DFT results

| formula | symmetry | observed | method | remark | result |
|---|---|---|---|---|---|
| NiScRhO5 | Cc | - | r²SCAN+U | - | density 5.42 g cm⁻³ |
| Mg6Ni3Fe2O12 | P-3m1 | - | r²SCAN+U | the magnetic order is undecided | largest atomic magnetic moment 3.93 μB; volume magnetization μ0M 0.14 T; E(lowest non-FM order) − E(FM) -66 meV per magnetic atom |
| Pd2SnF12 | R-3 | - | DFT-r2SCAN | - | first-stage gravimetric F2 release capacity 6.8 % |
| LiBeGe14Bi (110) surface | F-43m | - | DFT-r2SCAN | - | surface energy γ 0.9 J m⁻² |
| Y3Ge | Pnma | - | DFT-r2SCAN | - | V/N 28 A^3/atom |
| Ca5La2O6 | R-3m | - | r²SCAN0 | the magnetic order is undecided | magnetic moment 0.2 Bohr magnetons per atom |
| ScCuZnP2 | P3m1 | - | DFT-HSE06 | - | calculated Eg (direct) 1.09 eV |
| SrFe2Si2 | I4/mmm | - | DFT-PBEsol | - | modulus of elasticity in shear 67 GPa; Young's modulus 157 GPa |
| Mn3Br8 | C2/c | - | r²SCAN+U+rVV10 | - | heat of formation -1.0 eV atom⁻¹ |
| tetragonal Cu3AsS4 | - | Cu3AsS4 (phase not stated): shear modulus = 47.5 GPa (298 K, ultrasound), Young's modulus = 132 GPa (298 K) | r²SCAN+rVV10 | - | modulus of elasticity in shear 35 GPa; Young's modulus 93 GPa |
| Hf6GaSb | Pm-3 | - | DFT-r2SCAN | - | magnetic moment 0.0 Bohr magnetons per atom |
| ZrTi2O5 | Cmcm | - | r²SCAN+U | - | density 4.31 g cm⁻³; formation energy ΔEcp relative to the most competing phases 30 meV per atom |